Q: What does hybrid DFT (HSE06) give for KAgO<sub>2</sub> (C2/c)?
A: The calculated band gap is 2.96 eV.

Task: estimate the hybrid DFT (HSE06) result for LuScCu<sub>2</sub>O<sub>2</sub>Se<sub>2</sub> (P4mm).
Answer: lowest optical phonon at the zone centre (negative if imaginary) 38.68 cm⁻¹